Computed values

- Pt2ZrS4Te2 in P3m1: optB88-vdW V/N 22.7 Å^3/atom
- Ba2AuAs in R-3m: LDA V/N 34.4 Å^3/atom
- CsRbO in F-43m: MS1 V/N 29.3 Å^3/atom
- FePt2Ni in P4/mmm, +1% equibiaxial strain in (001): HSE03 V/N 13.9 Å^3/atom
- Be2Hg2Se3Te in R3m: r2SCAN V/N 24.3 Å^3/atom
- stannite-type Cu2HgSnTe4, +0.75% equibiaxial strain in (001): PBEsol V/N 29.6 Å^3/atom
- Li4TiSnO6 in C2/m: rigid-ion Morse (force field) V/N 10.0 Å^3/atom
- CdCu3O4 in R3m: r2SCAN V/N 12.2 Å^3/atom